Simulation summary

Q: What does DFT (PBE) give for ZrPbS (space group P4/nmm) (at 1 GPa) (remark: doubtful)?
A: The density of states at the Fermi level is 0.377 states/eV per atom.

Q: What does revPBE give for TiTa (space group Cmmm) (-0.8% uniaxial strain along [100])?
A: The density of states at the Fermi level is 1.848 states/eV per atom, the mean Fermi velocity is 3.463 10⁵ m/s, the energy relative to the unstrained cell is 0.223 meV/atom and the uniaxial stress, positive in tension is -0.568 GPa.

Q: What does DFT (PBEsol) give for Rb2NbPAs (space group Immm, #71) (using the Rb2VPAs cell parameters)?
A: The density of states at the Fermi level is 1.768 states/eV per atom.

Q: What does DFT (PBEsol) give for PtCu5 (space group C2/m, #12)?
A: The density of states at the Fermi level is 0.351 states/eV per atom.

Q: What does DFT (PBEsol) give for NbN (space group P63mc, #186)?
A: The density of states at the Fermi level is 0.290 states/eV per atom and the mean Fermi velocity is 3.153 10⁵ m/s.

Task: estimate the DFT (PBEsol) result for HfN (space group P63/mmc, #194) (biaxially strained by -1% in the (0001) plane).
Answer: density of states at the Fermi level 0.280 states/eV per atom, energy relative to the unstrained cell 5.080 meV/atom and mean in-plane stress, positive in tension -6.613 GPa

Task: estimate the DFT-LDA result for 1T-VTe2 (space group P-3m1, #164).
Answer: density of states at the Fermi level 0.914 states/eV per atom, mean Fermi velocity 2.967 10⁵ m/s, largest spin moment on one atom 0.000 μB and spin polarisation near the Fermi level 3.77 %

Task: estimate the DFT (PBEsol) result for WAl (space group Cmme, #67).
Answer: density of states at the Fermi level 0.580 states/eV per atom and mean Fermi velocity 4.995 10⁵ m/s

Task: estimate the SCAN result for Ni2Ag3Cu2Ga (space group Pmmm, #47) (biaxially strained by -3% in the (001) plane).
Answer: density of states at the Fermi level 0.284 states/eV per atom

Task: estimate the r2SCAN meta-GGA result for GeInGaSe4 (space group I-4m2) (on the lattice of GeBiGaSe4).
Answer: density of states at the Fermi level 0.313 states/eV per atom

Q: What does DFT (PBE) give for ordered Si0.5Ge0.5 (space group Fm-3m, #225)?
A: The density of states at the Fermi level is 0.466 states/eV per atom and the mean Fermi velocity is 13.82 10⁵ m/s.

Q: What does BLYP give for YGe2 (space group P6/mmm, #191)?
A: The density of states at the Fermi level is 0.524 states/eV per atom and the mean Fermi velocity is 6.042 10⁵ m/s.

Q: What does DFT (PBEsol) give for HfZrCN (space group P-6m2) (-1% biaxial strain in the (0001) plane)?
A: The density of states at the Fermi level is 0.252 states/eV per atom.

Task: estimate the r2SCAN+SOC result for TiZrGe (space group Cmcm, #63) (biaxially strained by -2.4% in the (001) plane).
Answer: density of states at the Fermi level 1.131 states/eV per atom

Task: estimate the DFT (PBE) result for HfZr2CN2 (space group P3m1, #156) (pressure: 8 GPa).
Answer: density of states at the Fermi level 0.306 states/eV per atom

Q: What does r2SCAN meta-GGA give for PtCo3GeSi3 (space group Pm, #6)?
A: The density of states at the Fermi level is 0.261 states/eV per atom.

Q: What does WC give for ordered CoCuIn0.5Ga0.5 (space group P-6m2, #187)?
A: The density of states at the Fermi level is 0.581 states/eV per atom, the spin polarisation near the Fermi level is -23.52 % and the largest spin moment on one atom is 1.098 μB.

Task: estimate the r2SCAN+rVV10 result for SrHfBi2Sb4 (space group P4/mmm) (at 1 GPa) (remark: doubtful: the k-mesh, or the interpolation on it, may be too coarse).
Answer: density of states at the Fermi level 0.691 states/eV per atom

Q: What does DFT-LDA give for MnPdPtNi (space group Pmmm, #47) (pressure: 8 GPa)?
A: The density of states at the Fermi level is 1.021 states/eV per atom, the mean Fermi velocity is 2.968 10⁵ m/s, the spin polarisation near the Fermi level is 8.10 % and the largest spin moment on one atom is 3.395 μB.

Q: What does DFT (PBE) give for La3CeO4 (space group Amm2) (at 15 GPa)?
A: The density of states at the Fermi level is 0.220 states/eV per atom, the spin polarisation near the Fermi level is 67.88 % and the largest spin moment on one atom is 0.852 μB.

Task: estimate the DFT (PBE) result for Cu2SnGeO6 (space group R3).
Answer: density of states at the Fermi level 0.596 states/eV per atom, spin polarisation near the Fermi level -100 % and largest spin moment on one atom 0.660 μB

Task: estimate the DFT (PBEsol) result for Zr4In2BO (space group P-3m1, #164) (pressure: 6 GPa).
Answer: density of states at the Fermi level 0.453 states/eV per atom

Q: What does DFT (PBE) give for Mo4HgPb (space group C2/m, #12) (pressure: 12 GPa)?
A: The density of states at the Fermi level is 0.675 states/eV per atom.

Task: estimate the vdW-DF2 result for Ga2SbBi (space group P4mm) (at 6 GPa) (remark: doubtful: it relaxed to a cell whose proportions differ from the given one's by over 8%).
Answer: density of states at the Fermi level 0.194 states/eV per atom and mean Fermi velocity 5.269 10⁵ m/s

Q: What does optB88-vdW give for ordered Hf0.6Zr0.4N (space group C2/m, #12)?
A: The density of states at the Fermi level is 0.309 states/eV per atom.

Q: What does rVV10 give for WNbS2Te2 (space group P3m1, #156)?
A: The density of states at the Fermi level is 0.854 states/eV per atom.

Task: estimate the MS2 result for VMn (space group Pm-3m, #221).
Answer: density of states at the Fermi level 0.253 states/eV per atom and mean Fermi velocity 6.279 10⁵ m/s

Task: estimate the rev-vdW-DF2 result for CuSbH4 (space group Cmmm).
Answer: density of states at the Fermi level 0.200 states/eV per atom

Task: estimate the DFT (PBE) result for ZnSiPAs (space group R3m, #160).
Answer: density of states at the Fermi level 0.269 states/eV per atom and mean Fermi velocity 4.449 10⁵ m/s

Q: What does DFT (PBEsol) give for PdNi3Ge4 (space group Pm, #6)?
A: The density of states at the Fermi level is 0.275 states/eV per atom.

Q: What does vdW-DF-cx give for Pd2BiSn (space group P-6m2, #187)?
A: The density of states at the Fermi level is 0.419 states/eV per atom and the mean Fermi velocity is 7.745 10⁵ m/s.

Q: What does r2SCAN meta-GGA give for LaYPt4Ga4 (space group P4mm, #99) (biaxially strained by +2% in the (001) plane) (remark: doubtful)?
A: The density of states at the Fermi level is 0.608 states/eV per atom and the energy relative to the unstrained cell is 2.028 meV/atom.